Computed values

[DFT-r2SCAN] Al₇BN₈ (space group Cm), As_{N} center, ordered alloy, 2a site coordinated by 1 B and 3 Al at an average distance of 1.83 Å (remark: this charge state isn't settled): shortest As–B separation, defect charge 0 = 2.00 Å, magnitude of the As displacement from its lattice site for defect charge 0 = 0.06 Å, shortest As–B separation, defect charge -2 = 2.00 Å, magnitude of the As displacement from its lattice site for defect charge -2 = 0.05 Å